Calculated properties

harmonic transition-state theory on RPBE//rev-vdW-DF2 predicts that the reaction CH3CH2OH* → CH2CH2OH* + H* on Mo(110) precovered with 1.7 PhEt per nm² (1.75 nm² cell, PhEt: ethylbenzene) (remark: the search may have missed a lower arrangement of the layer; any barrier to entering the layer is left out) has a decadic logarithm of the reactive sticking coefficient at 300 °C in the absence of blocking by the layer of -14.0.